* Ga3Te2 (space group #194): r2SCAN+rVV10 density ρ 5.59 g/cm3, energy above the convex hull of competing phases 227 meV atom⁻¹, E_coh per atom 2.93 eV per atom, density of states at the Fermi energy 0.34 per eV per atom
* Cu6Tc5O16 (space group #5): r2SCAN+U+rVV10 density ρ 5.00 g/cm3, energy above the convex hull of competing phases 239 meV atom⁻¹
* Zn2ZrGeN4 (space group #8): r2SCAN density ρ 6.14 g/cm3, energy above the convex hull of competing phases 34 meV atom⁻¹, E_coh per atom 4.65 eV per atom
* Be23Si5N22 (space group #25): r2SCAN density ρ 2.99 g/cm3, energy above the convex hull of competing phases 44 meV atom⁻¹, E_coh per atom 5.57 eV per atom
* ordered CoAs0.5P0.5 (space group #11): r2SCAN density ρ 7.54 g/cm3, energy above the convex hull of competing phases 57 meV atom⁻¹, density of states at the Fermi energy 0.31 per eV per atom
* MnTaN (space group P4/nmm): PBEsol density ρ 12.89 g/cm3, energy above the convex hull of competing phases 108 meV atom⁻¹, density of states at the Fermi energy 0.93 per eV per atom
* Pd6In5 (space group Immm): r2SCAN density ρ 10.01 g/cm3, energy above the convex hull of competing phases 88 meV atom⁻¹, E_coh per atom 3.82 eV per atom, density of states at the Fermi energy 0.35 per eV per atom
* NiVTeS3 (space group P-1): r2SCAN+rVV10 density ρ 4.99 g/cm3, energy above the convex hull of competing phases 78 meV atom⁻¹, E_coh per atom 4.25 eV per atom, density of states at the Fermi energy 0.24 per eV per atom
* SrInAlO4 (space group #62): r2SCAN density ρ 5.97 g/cm3, energy above the convex hull of competing phases 119 meV atom⁻¹, E_coh per atom 5.40 eV per atom
* Zn2Ti2O5 (space group P21/m): r2SCAN+U density ρ 5.25 g/cm3, energy above the convex hull of competing phases 161 meV atom⁻¹
* K4CuSb3 (space group #4): r2SCAN density ρ 3.29 g/cm3, energy above the convex hull of competing phases 46 meV atom⁻¹, E_coh per atom 2.33 eV per atom
* B2TeS2 (space group #1): r2SCAN+rVV10 density ρ 3.69 g/cm3, energy above the convex hull of competing phases 21 meV atom⁻¹, E_coh per atom 4.62 eV per atom
* AgNOF4 (space group P21/c): r2SCAN density ρ 3.56 g/cm3, energy above the convex hull of competing phases -56 meV atom⁻¹, E_coh per atom 2.91 eV per atom
* SrZnAl2S5 (space group #4): r2SCAN density ρ 2.79 g/cm3, energy above the convex hull of competing phases 80 meV atom⁻¹, E_coh per atom 4.26 eV per atom
* Mn2Sc2S5 (space group #12): r2SCAN+rVV10 density ρ 3.20 g/cm3, energy above the convex hull of competing phases 47 meV atom⁻¹, E_coh per atom 5.10 eV per atom
* TiSiOF6 (space group P21/c): r2SCAN+rVV10 density ρ 3.27 g/cm3, energy above the convex hull of competing phases 103 meV atom⁻¹, E_coh per atom 5.38 eV per atom